Computed values

InGaZnO₄ (indium gallium zinc oxide) (space group P2/m, #10), O–Ga defect pair (Oᵢ–Ga(Zn)), Ga and Zn ordered in rows, charge 0, spin 1/2, about C1 symmetry, nucleus: Ga with 5 O at 1.88 to 1.92 Å, part of the defect, 1.88 Å from the atom with the most spin
functional: DD-PBE0 on HSE06 geometries
remark: this charge is never the stable one
⁶⁹Ga quadrupolar coupling constant CQ: 24.4 MHz
Voronoi spin population of the atom: -0.009 electrons

tetragonal strontium titanium trioxide, Ti vacancy (V(Ti)), charge -1, spin 1/2, about C1 symmetry, nucleus: O with 1 Ti at 1.76 Å and 4 Sr at 2.58 to 2.71 Å, 3.47 Å from the atom with the most spin
functional: HSE06
remark: this charge is never the stable one; the state is in doubt; some of the distortion may be the host's own
oxygen-17 hyperfine interaction tensor eigenvalue closest to zero: -2.76 MHz
principal component of A(¹⁷O) with the second-largest magnitude: -2.80 MHz
largest-magnitude principal value of the ¹⁷O hyperfine tensor: -7.64 MHz
core-polarization contribution to the ¹⁷O isotropic hyperfine coupling constant: 1.13 MHz

bare (0001)-oriented ruthenium surface, C atom (in C8H10O2Ru; bonded to O and Ru, and to 3 Ru of the surface; one of 2 alike) of the adsorbed product of the step Ru(dmbd)(CO)3 → Ru(dmbd)(CO)2* + CO* (dmbd = 2,3-dimethylbutadiene), θ = 0.99 nm⁻²
functional: PBEsol ΔSCF on r2SCAN+rVV10 geometries
remark: its lab check passed, but had no case like this; the product may have lower forms
C 1s core-level binding energy (CLBE, Fermi-level reference, aligned to one measured peak): 285.38 eV

Ni(CH3C(O)CC(CH3)O)(acac) adsorbed on Al/Ni-terminated NiAl(110), acac: acetylacetonate
functional: r2SCAN+rVV10//rev-vdW-DF2
remark: the same calculation in rev-vdW-DF2 missed its lab check
formation energy referenced to solid Ni and gas-phase CH₄, H₂O and H₂: 10.00 eV

aqueous protolysis reaction [Ir(NH₃)(H₂O)₅]³⁺ ⇄ [Ir(NH₃)(OH)(H₂O)₄]²⁺ + H⁺
functional: ωB97M-V/SMD//B3LYP-D4 with 12 explicit outer waters plus a DLPNO-CCSD(T) correction found without them
remark: the same calculation in ωB97M-V/SMD missed its lab check; the method's mean absolute error on like measurements is 1.9 log units
negative base-10 logarithm of the acid dissociation constant at 25 °C: 3.3

gas-phase dissociative ionization e⁻ + MoPhF5 → MoF5⁺ + Ph + 2 e⁻
functional: PBE0-D3(BJ)//ωB97X-D3(BJ)
remark: not checked against measurements
reaction threshold energy from thermochemistry at 0 K: 11.47 eV

Rh (elemental rhodium) (space group Fm3̄m, #225), tensile axis ∥ [110], all other σij = 0
functional: RPBE
true stress σ at a tensile strain of 11.2%: 17.7 GPa
true stress σ at a tensile strain of 12.5%: 16.9 GPa

zinc-blende gallium monoarsenide, Ga-site Cu (Cu(Ga)), [defect] = 1×10²⁰ cm⁻³, q = -2, ignoring scattering from mobile carriers
functional: r2SCAN + T-matrix and Boltzmann transport
remark: this method missed its lab check on dopants that give free carriers; the change in the bonds probably reaches beyond the atoms calculated
mean phonon-defect scattering rate at 0.5 THz (mass perturbation only): 8.7e-05 ns⁻¹
mean phonon-defect scattering rate at 1 THz (mass perturbation only): 0.0017 ns⁻¹
mean phonon-defect scattering rate at 1.5 THz (mass perturbation only): 0.013 ns⁻¹
mean phonon-defect scattering rate at 2 THz (mass perturbation only): 0.11 ns⁻¹
mean phonon-defect scattering rate at 3 THz (mass perturbation only): 0.37 ns⁻¹
mean phonon-defect scattering rate at 4 THz (mass perturbation only): 0.059 ns⁻¹

a-Al₂O₃ with an OH site density of 7.2 sites/nm², reaction C6H5O* + H* → phenol at a full inhibitor layer of phenol (bound by phenol + OH* → C6H5O* + H2O; 3.6 per nm²), lateral cell area: 1.11 nm²
functional: r2SCAN+rVV10
remark: one patch of a glass that a learned potential made; the slab has a lower form
Bader charge of the reacting Al atom at the transition state: 2.59 e
Bader charge of the reacting H atom at the transition state: 0.63 e

H loss from PHBr⁺ to give PBr⁺ in the gas phase
functional: ωB97M-V//ωB97X-D3(BJ)
remark: not checked against measurements
ΔE_diss(0 K): 3.11 eV

the gas-phase ligand exchange Mo((CH3)3CN)2(N(CH3)2)2 + Si2H6 → MoH((CH3)3CN)2(N(CH3)2) + CH3N(CH3)SiH2SiH3
functional: r2SCAN-D4//ωB97X-D3(BJ)
remark: not checked against measurements
enthalpy change of the reaction at 298 K: 23.9 kJ/mol

short-circuited TaN(111)/Hf₀.₅Zr₀.₅O₂(001)/TaN(111) capacitor with a polar Pca2_1 film and N-terminated electrodes, 8 cation planes thick, ordered alloy, rock-salt TaN strained to fit the film, abrupt single-domain model, polarization counted from cubic fluorite, polarity named as it started, at the interface that the polarization points away from
functional: r2SCAN+rVV10
remark: not checked against measurements; the film didn't stay uniform, so its phase and any polarization are only the starting ones; an electrode reconstructed; the film reconstructed here
interplanar distance from the film's interfacial cation layer to the nearest electrode plane: 3.88 angstrom
corrugation of the electrode plane nearest the film: 0.20 angstrom
net Bader charge on the half of the electrode adjacent to the interface: 3.26 e/nm²
average Bader charge of the film's outermost O atoms: -1.26 e
maximum height of the film's O atoms above its outermost cation plane: 1.63 angstrom

clean (101̄0)-oriented GaN surface, C atom (in CH3O; bonded to 3 H and O) of reacted MeOH (split into CH3O (on Ga) and H (on N)), θ = 1.01 nm⁻²
functional: r2SCAN ΔSCF on r2SCAN+rVV10 geometries
remark: its lab check passed, but had no case like this; other products may be lower
C 1s XPS peak position on a binding-energy scale zeroed at the adsorbate-free surface's vacuum level and calibrated with one measured line: 290.25 eV

monoclinic P21/c HfO₂ co-doped with Y (6.25%) and Ta (6.25%) on the cation sublattice, stress-free, Hf₂₈Y₂Ta₂O₆₄ SQS supercell, one configuration
functional: PBEsol
direction-averaged clamped-strain static permittivity: 18.8
lowest eigenvalue of the clamped static dielectric tensor: 15.3
intermediate principal static dielectric constant at constant strain: 19.5
largest principal static dielectric constant at fixed strain: 21.6

chd adsorbed on Cu(111), chd: 1,3-cyclohexadiene
functional: r2SCAN+rVV10//rev-vdW-DF2
remark: the same calculation in rev-vdW-DF2 missed its lab check on binding energies
harmonic ΔG_ads at 200 °C, 10 Pa: 0.21 eV
harmonic ΔG_ads at 300 °C, 10 Pa: 0.45 eV
harmonic ΔG_ads at 400 °C, 10 Pa: 0.69 eV

the aqueous reaction H2O2 + GeHF2(SiH3) → H2O + GeF2(OH)(SiH3), undissociated molecules at 1 mol/L in pure water, no explicit solvent
functional: PBE0-D3(BJ)/SMD//B3LYP-D4
remark: checked against only a few measurements
ΔG_rxn at 25 °C: -377.0 kJ/mol

B2 TiRe
functional: r²SCAN
remark: not checked against measurements
G/A (ballistic) across (001): 1.22 ×10¹⁵ S/m²
G/A (ballistic) across (110): 1.18 ×10¹⁵ S/m²
G/A (ballistic) across (111): 1.19 ×10¹⁵ S/m²
direction-averaged specific Sharvin conductance: 1.20 ×10¹⁵ S/m²

SiClF₃ on MnP-type RhSi(011), Si-terminated, in the b < a < c axis setting
functional: rev-vdW-DF2
remark: this method missed its lab check
adsorption energy, with more negative values meaning stronger binding: -0.30 eV
reaction energy of formation from gaseous HF, SiH₄, HCl and H₂: -4.94 eV

gas-phase dissociative electron attachment e⁻ + nPrSH → C2H5 + CH2SH⁻, parent molecule: 1-propanethiol
functional: CCSD(T)//ωB97X-D3(BJ)
remark: not checked against measurements
reaction threshold energy from thermochemistry at 0 K: 2.95 eV

amorphous Si₃N₄ with 4.3×10¹⁴ cm⁻² NH₂ and 4.3×10¹⁴ cm⁻² NH, MoCl5 adsorbed on a full inhibitor layer of HCOOH (bound by HCOOH + NH2* → CHO2* + NH3; 4.3 per nm²), cell footprint 1.16 nm², gas pressure set to 10 Pa
functional: transition-state theory on rev-vdW-DF2//r2SCAN+rVV10
remark: not checked against measurements; one patch of a glass that a learned potential made; the slab has a lower form; with estimated vibrations
lg θeq for molecular adsorption at 400 °C, with no reactions considered: -6.7

HfO₂(1̄11) (monoclinic phase, bare surface), ligand transfer O* + SOCl2 → O-SOCl* + Cl*, which hands Cl to a top Hf atom (originally bonded to 6 O), lateral cell area of 1.31 nm²
functional: r2SCAN+rVV10
remark: the ligand ends on another atom
Cl-Hf distance in the product between the atoms that were meant to bond: 3.22 Å
d(S–O) of the new bond in the product: 1.53 angstrom

OH⁻ formation from gaseous PtO(OH) by electron-induced ion-pair dissociation, leaving PtO⁺
functional: r2SCAN-D4//ωB97X-D3(BJ)
remark: not checked against measurements
reaction threshold energy from thermochemistry at 0 K: 11.98 eV

gaseous Ni(CH3C(O)CHC(CH2)O)(acac), acac: acetylacetonate
functional: ωB97M-V//ωB97X-D3(BJ)
remark: a ground state's spin is unsure
multiplicity of the electronic ground state: 4

atomic Cl adsorbed on Si-terminated C49-TiSi2(021) (axes a < c < b)
functional: rev-vdW-DF2
remark: this method missed its lab check on binding energies
harmonic ΔG_ads at 200 °C, 10 Pa: -2.76 eV
harmonic ΔG_ads at 300 °C, 10 Pa: -2.55 eV
harmonic ΔG_ads at 400 °C, 10 Pa: -2.34 eV